Simulation summary

NiSi$_2$ in I4/mmm was studied in WC (remark: doubtful: it includes the strain energy of another functional's geometry), where its relative energy (fluorite-type polymorph taken as zero) equals 387.0 meV per atom. Within DFT-PBEsol, Ti$_3$SiSe$_8$ in C2/m is found to have an electronic density of states near the Fermi level (within about 0.4 eV) of 0.362 states/eV per atom. A freestanding sheet of HfSn$_2$S$_4$Se$_2$ (biaxial strain ε$_∥$ = -2.4%) was studied in DFT-PBE (remark: doubtful), where its electron affinity equals 5.57 eV. Within DFT (r2SCAN), SiC in P-6m2 (remark: doubtful: it includes the strain energy of another functional's geometry) is found to have a structural energy difference relative to the R3m form of 1482 meV per atom. Na2Zn2SiSe in P4mm (+1.5% biaxial strain in the (001) plane) was studied in DFT-PBE, where its calculated energy gap equals 0.22 eV. Within DFT-PBEsol, Cs$_2$LiGaH$_4$F$_2$ in C2/m is found to have a unit-cell edge length a of 10.62 Å, a lattice parameter b of 6.020 Å, a c of 4.957 Å, a mass density of 4.031 g/cc, an average nearest-neighbor distance of 2.047 Å and an angle between the a and c axes of the conventional cell of 90.86 degrees. Within PET-OMat-S (machine-learned potential), Sr2CoMoO6 in Fm-3m (at 4.5 GPa) is found to have an average volume per atom of 12.3 A^3/atom. Cd$_2$SSe in P3m1 was studied in PBE+D3, where its calculated energy gap equals 0.63 eV.